First-principles data

Formula  Space group  Method  Remark  Result
Cd6 S6 Se1 Te3 Zn4  #1  PET-OMAD-S (machine-learned potential)  -  Voigt–Reuss–Hill shear modulus 20.78 GPa; Hill Young's modulus E_H 55.51 GPa; frequency of the highest optical mode at Γ in the computed cell 303.3 cm^-1; excess enthalpy over a mechanical mixture of Cm Cd3Zn2S3Se2 and Cm Cd3Zn2S3Te2 0.702 meV/atom; VRH Poisson's ratio 0.336; longitudinal sound velocity v_l (polycrystalline) 3.996 km s⁻¹
Al2 N1 P1  #156  GGA-PBE  doubtful  Voigt–Reuss–Hill shear modulus 57.57 GPa; Hill Young's modulus E_H 147.3 GPa; elastic constant C11 180.3 GPa; elastic constant C12 77.29 GPa; elastic constant C13 59.98 GPa; elastic constant C33 253.0 GPa
Al8 As5 Bi2 Sb1  #121  PET-OMAD-S (machine-learned potential)  -  Voigt–Reuss–Hill shear modulus 29.77 GPa; Hill Young's modulus E_H 76.00 GPa; frequency of the highest optical mode at Γ in the computed cell 356.8 cm^-1; excess enthalpy over a mechanical mixture of P-4m2 Al4Sb3Bi and P-4m2 Al4As3Bi 8.851 meV/atom; VRH Poisson's ratio 0.277; longitudinal sound velocity v_l (polycrystalline) 4.591 km s⁻¹
Hg2 S1 Se2 Te1 Zn2  #160  GGA-PBE  doubtful: the k-mesh, or the interpolation on it, may be too coarse  Voigt–Reuss–Hill shear modulus 14.19 GPa; Hill Young's modulus E_H 38.59 GPa; elastic constant C11 63.15 GPa; elastic constant C12 40.11 GPa; VRH Poisson's ratio 0.360; longitudinal sound velocity v_l (polycrystalline) 3.188 km s⁻¹
Mg1 O8 Rh4 Zn1  #216  SevenNet-l3i5 (machine-learned potential)  -  Voigt–Reuss–Hill shear modulus 33.24 GPa; Hill Young's modulus E_H 93.51 GPa; frequency of the highest optical mode at Γ in the computed cell 623.7 cm^-1; VRH Poisson's ratio 0.406; longitudinal sound velocity v_l (polycrystalline) 5.717 km s⁻¹; v_t (polycrystal) 2.270 km s⁻¹
Al1 As2 B1 In2 Sb2  #38  PET-OMAD-S (machine-learned potential)  -  Voigt–Reuss–Hill shear modulus 27.19 GPa; Hill Young's modulus E_H 70.65 GPa; frequency of the highest optical mode at Γ in the computed cell 479.4 cm^-1; excess enthalpy over a mechanical mixture of Amm2 BAl3Sb2As2 and Amm2 BIn3Sb2As2 -6.777 meV/atom; VRH Poisson's ratio 0.299; Vickers hardness H_V from an empirical formula 4.106 GPa
O4 Si1 Ti1  #3  MACE-MPA-0 (machine-learned potential)  -  Voigt–Reuss–Hill shear modulus 20.26 GPa; Hill Young's modulus E_H 45.52 GPa; VRH Poisson's ratio 0.123; longitudinal sound velocity v_l (polycrystalline) 4.433 km s⁻¹; v_t (polycrystal) 2.905 km s⁻¹; Debye temperature Θ_D from the average sound velocity 375.0 K
CaMg3Se4  Pm-3m  SevenNet-0 (machine-learned potential)  -  Voigt–Reuss–Hill shear modulus 30.00 GPa; Hill Young's modulus E_H 77.95 GPa; frequency of the highest optical mode at Γ in the computed cell 233.9 cm^-1; excess enthalpy over a mechanical mixture of Fm-3m MgSe and Fm-3m CaSe 39.66 meV/atom; VRH Poisson's ratio 0.299; longitudinal sound velocity v_l (polycrystalline) 5.141 km s⁻¹
Cs3 I4 La3 Si2  #9  PET-OMat-S (machine-learned potential)  -  Voigt–Reuss–Hill shear modulus 5.92 GPa; Hill Young's modulus E_H 15.75 GPa
Cd1 Pb1 Se1 Te1  #160  SevenNet-0 (machine-learned potential)  -  Voigt–Reuss–Hill shear modulus 14.84 GPa; Hill Young's modulus E_H 40.06 GPa; elastic constant C11 58.86 GPa; elastic constant C12 35.71 GPa; elastic constant C13 35.29 GPa; elastic constant C33 69.72 GPa
C1 Hf1 N4 Zr4  #160  MACE-MPA-0 (machine-learned potential)  -  Voigt–Reuss–Hill shear modulus 148.4 GPa; Hill Young's modulus E_H 373.4 GPa; elastic constant C11 448.4 GPa; elastic constant C12 154.1 GPa; elastic constant C13 171.6 GPa; elastic constant C33 424.3 GPa
Rh2CoNiTi3Al  Amm2  PET-OMat-S (machine-learned potential)  -  Voigt–Reuss–Hill shear modulus 34.72 GPa; Hill Young's modulus E_H 97.27 GPa; frequency of the highest optical mode at Γ in the computed cell 364.4 cm^-1; excess enthalpy over a mechanical mixture of P4/mmm Rh2CoNiAl4 and P4/mmm Rh2CoNiTi4 -13.77 meV/atom; VRH Poisson's ratio 0.401; longitudinal sound velocity v_l (polycrystalline) 5.346 km s⁻¹